{"formula": "Sc6Sb2As3Te", "sg": "C2/m", "case": "neutral Sc interstitial, 36-atom cell", "xc": "hybrid DFT (HSE06)", "mean density of states in a window of roughly ±0.4 eV centred on EF [states/eV per atom]": 0.335}
{"formula": "Zr6V5BiC2", "sg": "Cm, #8", "case": "dopants on nearby sites", "xc": "DFT (r2SCAN)", "remark": "doubtful: the cells may differ in a second way, such as a distortion that only some of them made, so their differences needn't come from the stated change", "mean density of states in a window of roughly ±0.4 eV centred on EF [states/eV per atom]": 0.965}
{"formula": "CrMnFeGa", "sg": "F-43m, #216", "xc": "r2SCAN-L", "mean density of states in a window of roughly ±0.4 eV centred on EF [states/eV per atom]": 0.862}
{"formula": "Ti5Al2N3", "sg": "R-3m, #166", "case": "neutral aluminum antisite on the titanium site (Al_Ti) (site 2 of 3), 40-atom supercell", "xc": "HISS", "mean density of states in a window of roughly ±0.4 eV centred on EF [states/eV per atom]": 0.335}
{"formula": "Y9Zn2Ga", "sg": "Cmmm, #65", "xc": "hybrid DFT (HSE06)", "mean density of states in a window of roughly ±0.4 eV centred on EF [states/eV per atom]": 0.940, "Voigt–Reuss–Hill shear modulus [GPa]": 32.37, "VRH-averaged elastic modulus E [GPa]": 79.45, "highest zone-center phonon frequency of the computed cell [1/cm]": 168.3, "energy of mixing ΔE_mix (reference states: Y3Zn and Y3Ga, both in space group P4/mmm) [meV atom⁻¹]": -5.812, "Poisson's ratio νH in the Hill approximation": 0.227}
{"formula": "NbMo11Al4", "sg": "I-42m", "case": "neutral Nb-on-Mo antisite (site 1 of 3), 32-atom cell", "xc": "hybrid DFT (HSE06)", "mean density of states in a window of roughly ±0.4 eV centred on EF [states/eV per atom]": 0.295}
{"formula": "BaCu3O4", "sg": "Cmmm", "xc": "DFT-PBEsol", "remark": "doubtful: the moment doesn't fit the electron count, so bands are partly filled on this k-mesh", "mean density of states in a window of roughly ±0.4 eV centred on EF [states/eV per atom]": 0.337, "spin polarization P close to the Fermi level [%]": 4.14, "largest atomic spin magnetic moment [μB]": 0.177}
{"formula": "SbNbSe4", "sg": "C2/m, #12", "xc": "DFT (LDA)", "mean density of states in a window of roughly ±0.4 eV centred on EF [states/eV per atom]": 0.315}